- clean ruthenium (0001) versus OH-terminated amorphous HfO<sub>2</sub> (6.7 OH/nm²), initial uptake of tetrakis(dimethylamido)titanium with no inhibitor, precursor partial pressure 10 Pa: transition-state theory on rev-vdW-DF2//r2SCAN+rVV10 (no better than guessing on published processes) (remark: this method missed its lab check on sticking probabilities; first steps on ideal surfaces, not a film's selectivity; one patch of a glass that a learned potential made; this approach missed its lab check on selectivity; uptake on Ru(0001) may be too high) base-10 logarithm of the uptake rate on Ru(0001) relative to HfO<sub>2</sub> at 150 °C 0.0, base-10 logarithm of the uptake rate on Ru(0001) relative to HfO<sub>2</sub> at 250 °C 0.0, base-10 logarithm of the uptake rate on Ru(0001) relative to HfO<sub>2</sub> at 350 °C 0.2
- S at the Ir(111)/bilayer graphene coincidence interface, one solute atom in 0.83 nm², cells matched 13:16 at the surfaces, in-plane twist 13.9°, graphene strains -0.5% and -0.5%: r2SCAN+rVV10 (remark: the same calculation in r2SCAN missed its lab check; an idealized interface, with no sites tried inside the graphene) Rice-Wang work-of-separation change ΔW<sub>sep</sub> per segregated atom ending up on the exposed graphene (positive if strengthening) 3.65 eV, change in the work of separation per area (solute on the graphene fracture surface) 0.71 J/m²
- bilayer of H-WSTe (Te-W-S from the bottom) on WSe2 sliding from AbA BaB to AbA CbC stacking, bottom-up stacking notation, uppercase anions, strained into a commensurate 1×1 cell: r2SCAN+rVV10 (remark: not checked against measurements) in-plane lattice parameter a 3.326 angstrom, isotropic in-plane strain imposed on the WSe<sub>2</sub> layer 0.68 %, biaxial strain of the H-WSTe (Te-W-S from the bottom) layer -0.72 %, magnitude of the electrostatic potential step across a lone H-WSTe layer on this lattice 1.475 V, change in electrostatic potential difference across the slab (vacuum above minus vacuum below) 21.9 mV, switchable vertical polarization in 2D (half the absolute difference in areal dipole density between the two states) 0.097 pC/m
- fcc Cu(111) / Pmmn Cu3Al(100) junction, bottom → top, 4:1 surface cells, ε<sub>max</sub> = 1.1%, close-packed rows ∥: PBEsol + Landauer transport (remark: the same calculation in r2SCAN missed its lab check on sharp joins of pure metals; an idealized interface) ASR (area-specific resistance) 0.265 fΩ m², mean electron reflectivity seen from the lower Cu 23.7 %, mean electron reflection probability, upper Cu<sub>3</sub>Al side 21.0 %, area-normalized Landauer conductance 0.8429 ×10¹⁵ S/m²